DFT results

Crystal & Symmetry & System & Method & Remark & Result \\
\hline
adsorbate-free Ni(111) surface & - & ordered monolayer of the carboxylic acid C13H10O2 (R-COOH → RCOO* + ½ H2, R = biphenyl-4-yl) & BEEF-vdW on rev-vdW-DF2 geometries & this kind of calculation missed its lab check & packing density with the lowest energy per molecule (out of 3.21, 3.85 and 4.81) 3.85 molecules/nm² \\
elemental silicon (Si) & Fd$\bar{3}$m & Ir_Si at the 90° Shockley partial, Burgers vector 1/6⟨112⟩, line along ⟨110⟩, glide plane (111), core structure: glide set, with the single-period reconstruction, one defect per 15.4 Å of line & r²SCAN & this method missed its lab check & binding energy to the dislocation (positive if they attract, Fermi level at mid-gap, charge -1 at the core and +1 in the bulk) 1.05 eV; binding energy to the dislocation (positive if they attract, charge +1) 0.53 eV; binding energy to the dislocation (positive if they attract, charge 0) 0.94 eV; binding energy to the dislocation (positive if they attract, charge -1) 1.48 eV \\
2H-aluminium nitride & - & vacancy-Hf pair (V$_\text{N}$–Hf$_\text{Al}$), charge -2, atom: Al with 3 N at 1.97 to 1.98 Å, 1.8 Å from the defect & PBEsol ΔSCF on r²SCAN geometries & such values missed their lab check, which had only other elements & core-level Al 2p binding-energy shift (relative to the perfect crystal) -1.94 eV \\
antiparallel ZnBr$_2$/PtSe$_2$ heterobilayer (CdI$_2$-type ZnBr$_2$ on top) in AbC BaC stacking & - & stacking notation starts at the bottom, capitals mark anions, common in-plane lattice imposed on the layers & rev-vdW-DF2 & not checked against measurements & valence band maximum relative to the vacuum above -5.747 eV; conduction band minimum relative to the vacuum above -4.405 eV \\